Calculated properties

According to DFT-r2SCAN, Ge substituting for S in stannite Cu2CdSnS4 [I-42m] (1 in 16) (remark: doubtful: the moment doesn't fit the electron count, so bands are partly filled on this k-mesh) has a cell spin magnetic moment of 0.667 μB and a maximum site-projected spin moment of 0.124 μB.